Simulation summary

ScHfVMo3C6(11-22) [P-6c2] by r2SCAN meta-GGA → vacuum work function 4.47 eV
VN(20-21) [P63/mmc] by r2SCAN meta-GGA → vacuum work function 3.88 eV [lab value: VN (Fm-3m): work function 2.75 eV (thermionic emission)]
L12 Fe3Al(221) by r2SCAN meta-GGA → vacuum work function 4.35 eV
VO2(B) [C2/m], (110) surface by r2SCAN meta-GGA → vacuum work function 5.14 eV [lab value: VO2 (P21/c): work function 4.81 eV]
Pd5Cu2Ge(041) [Pbam] by r2SCAN meta-GGA → vacuum work function 4.90 eV
LuPd3(221) [Pm-3m] by r2SCAN+rVV10 → vacuum work function 4.15 eV
FeSi(31-1) [C2/m] by r2SCAN meta-GGA → vacuum work function 4.47 eV
W3BeB3(114) [Cmcm] by r2SCAN meta-GGA → vacuum work function 4.59 eV
LiTiTa3N5(011) [Cmcm] by r2SCAN meta-GGA → vacuum work function 4.08 eV
LiMg3IrPtGa2(111) [P-4m2] by r2SCAN+rVV10 → vacuum work function 3.58 eV
Rh2InGa [P4/mmm], (001) surface by r2SCAN+rVV10 → vacuum work function 3.88 eV
Ta4PtZn2(10-12) [P6/mmm] by r2SCAN meta-GGA → vacuum work function 4.15 eV
Mn3Fe3BP2(10-10) [P-62m] by r2SCAN meta-GGA → vacuum work function 4.36 eV
Nb6O [Fddd], (103) surface by r2SCAN meta-GGA → vacuum work function 4.44 eV
Ca2Pd6B(110) [Fm-3m] by r2SCAN meta-GGA → vacuum work function 3.84 eV
Cu2MnN2(10-11) [R-3m] by r2SCAN meta-GGA → vacuum work function 5.33 eV
KW3Te3 [R-3], (3-1-21) surface by r2SCAN+rVV10 → vacuum work function 4.48 eV
Ta3AlSi5 [C2], (20-1) surface by DFT (PBEsol) → vacuum work function 4.39 eV
LaPtP(11-22) [P-6m2] by r2SCAN meta-GGA → vacuum work function 3.31 eV
Hf2ReIr(111) [Fm-3m] by r2SCAN meta-GGA → vacuum work function 3.90 eV
NiCuGe(10-13) [P63/mmc], treated as non-magnetic by r2SCAN meta-GGA → vacuum work function 4.70 eV
ScTi8O6(32-1) [P2/c] by r2SCAN meta-GGA → vacuum work function 3.40 eV
Ni4Si(121) [I4/m], treated as non-magnetic by r2SCAN meta-GGA → vacuum work function 5.12 eV
Ta2Zn2N(01-12) [P-3m1] by r2SCAN meta-GGA → vacuum work function 4.06 eV
Sc2Rh3Al9(10-1) [C2/c] by r2SCAN meta-GGA → vacuum work function 3.88 eV
CsLa2YTe4 [R-3m], (0001) surface by r2SCAN+rVV10 → vacuum work function 1.53 eV
InSb-IV [Cmcm], (001) surface by RPBE → vacuum work function 4.43 eV [lab value: InSb (F-43m): work function 4.77 eV (300 K, photoelectric emission)]
YNi4As2(210) [P42/mnm], treated as non-magnetic by r2SCAN meta-GGA → vacuum work function 3.66 eV
MoCo2Zn [Fm-3m], (331) surface by r2SCAN meta-GGA → vacuum work function 4.47 eV
2H-NbS2 [P63/mmc], (0001) surface by optB86b-vdW → vacuum work function 6.26 eV
La3Th2Ge3(10-12) [P63/mcm] by r2SCAN meta-GGA → vacuum work function 3.02 eV
ScInTe2(10-14) [R-3m] by r2SCAN meta-GGA → vacuum work function 3.58 eV